Calculated properties

[r2SCAN+U] AgMn2Cl6 in P-31m: nearest neighbours (Mn–Cl) = 2.50 Å, nearest neighbours (Ag–Cl) = 2.67 Å
[DFT (r2SCAN)] YAgSeS in R-3m: nearest neighbours (Y–S) = 2.67 Å, nearest neighbours (Ag–Se) = 2.73 Å
[r2SCAN+U] K2MnGeF6 in R-3: nearest neighbours (Mn–F) = 2.11 Å, nearest neighbours (Ge–F) = 2.22 Å, nearest neighbours (K–F) = 2.69 Å
[r2SCAN+rVV10] HTeO3 in Pna2_1: nearest neighbours (H–O) = 0.99 Å, nearest neighbours (Te–O) = 1.87 Å
[DFT (r2SCAN)] WMoNi14 in P4/mmm: nearest neighbours (Ni–Ni) = 2.47 Å, nearest neighbours (Mo–Ni) = 2.51 Å, nearest neighbours (W–Ni) = 2.51 Å
[r2SCAN+rVV10] C30H24CoN4O14 in P-1: nearest neighbours (H–O) = 0.99 Å, nearest neighbours (H–C) = 1.08 Å, nearest neighbours (C–O) = 1.22 Å, nearest neighbours (N–O) = 1.31 Å, nearest neighbours (C–C) = 1.37 Å, nearest neighbours (Co–O) = 2.05 Å
[DFT (r2SCAN)] LaAgZn2 in F-43m: nearest neighbours (Ag–Zn) = 3.01 Å, nearest neighbours (La–Ag) = 3.01 Å, nearest neighbours (La–Zn) = 3.01 Å
[r2SCAN+rVV10] C6H2CdN2O4 in P2_1/c: nearest neighbours (C–H) = 1.08 Å, nearest neighbours (C–O) = 1.25 Å, nearest neighbours (C–N) = 1.33 Å, nearest neighbours (Cd–O) = 2.25 Å